Simulation summary

Crystal & Space group & Case & Functional & Remark & Electron work function [eV] \\
\hline
hafnium titanium nitride (HfTi2N3) & #139 & (110) slab, 8.7 Å thick film & WC & - & 2.34 \\
CoNiB2 & Amm2 & (010) surface, 8.6 Å film & PBEsol & - & 5.05 \\
lanthanum metal (La) & - & (10-10) thin film, ~10 Å thick, outermost La replaced by Sc & r2SCAN+rVV10 & - & 3.48 \\
D019 Ti3In (0001) & #194 & 9.5 Å thick film & PBEsol & - & 4.33 \\
tin(IV) oxide (SnO2) & - & (110) thin film, ~7 Å thick, outermost Sn replaced by Nb & PBE & - & 5.88 \\
tantalum niobium carbide (TaNbC2) & #187 & (11-20) slab, 3.7 Å thick film & PBEsol & doubtful: the k-mesh, or the interpolation on it, may be too coarse & 4.00 \\
intermetallic PtAl & - & (001) thin film, ~7 Å thick, outermost Al replaced by Ge & PBEsol & - & 4.68 \\
HfVSe4 & P2/m & sheet, 2 layers & LDA & - & 5.55 \\
intermetallic ZnAl (11-20) & #166 & 4.3 Å thick film & PBE+D3 & - & 4.48 \\
Bi2Sb4Se3Te6 & - & tin incorporated on the antimony sublattice (site 1 of 2) in a sheet, 25% Sn doping & PBE+D3(BJ) & - & 4.93 \\
PtAgCu2 & Pmm2 & (110) surface, 8.8 Å film & WC & - & 4.97 \\
NiPt & R-3m & (10-10) surface, 4.6 Å film & PBEsol & - & 5.29 \\